DFT results

MoFeSn (P63/mmc) / SCAN / N(E) within ~0.2 eV of E_F 0.498 states/eV per atom / highest spin magnetic moment among all atomic sites 2.645 μ_B
indium aluminum phosphide InAlP2 (P-4m2), biaxial ε_∥ = -1%, (001) plane / DFT (PBEsol) / frequency of the lowest Γ-point optical mode (negative values denote imaginary frequencies) 95.43 cm⁻¹ / mean electronic dielectric constant ε_∞ 9.504
WMo3Te8 (P-6m2) / PBE0@PBE / theoretical band-gap energy 1.73 eV
scandium lead tantalum oxide ScPb2TaO6 (Pmm2), ε_[001] = -1%, uniaxial / DFT (PBE) / length of lattice vector a 4.056 Å / unit cell dimension b 8.217 Å / c 4.237 Å / mass per unit volume 8.659 g/cm^3 / average distance from each atom to its closest neighbor 2.064 Å / shortest Sc–neighbor distance in the first coordination shell 2.005 Å